DFT results

[r2SCAN+rVV10] a free-standing (100) film of 5 cation layers cut from cubic (Fm-3m) ZrO2, bare, held to its symmetry (remark: the same calculation in HSE06 missed its lab check; keeps its phase only while its symmetry is held; the k-mesh can miss a band edge): average bulk-referenced IP of the two surfaces = 7.91 eV
[one-shot HSE06 on r2SCAN+rVV10 orbitals and geometries] unsupported c-HfO2(111) film (P-43m, 8 cation layers), pristine surface, fixed symmetry (remark: this method missed its lab check; keeps its phase only while its symmetry is held; the k-mesh can miss a band edge): bulk-referenced IP of the surface with the higher vacuum energy = 8.41 eV, ionization energy from the bulk VBM at the surface with the lower vacuum level = 8.36 eV